Computed values

Compound & Space group & Method & Formation energy per atom [eV atom⁻¹] \\
\hline
La$_{2}$AsTe & #166 & DFT (r2SCAN) & -1.9 \\